{"formula": "HfO2 (polar orthorhombic Pca2₁) doped with Ho on 18.8% of the cation sublattice and charge-balanced by vacancies on 4.69% of O sites", "case": "σ = 0, single SQS configuration, Hf26Ho6O61", "xc": "r2SCAN+rVV10", "remark": "the polar phase is strongly distorted", "effective coordination number of Ho": 7.0, "mean bond length of Ho [Å]": 2.301, "effective coordination number of Hf": 6.5, "mean bond length of Hf [Å]": 2.126, "effective coordination number of O": 3.4, "mean bond length of O [Å]": 2.149}